Computed values

formula  case  method  average Z*_Born(Si) [e]  average Z*_Born(Zr) [e]  average Z*_Born(Ti) [e]  average Z*_Born(O) [e]
monoclinic (P21/c) ZrO2 with Si on 3.12% of the cation sites and Ti on 3.12% of the cation sites  stress-free, one quasi-random Zr30SiTiO64 cell  r2SCAN+rVV10  3.90  5.30  5.20  -2.63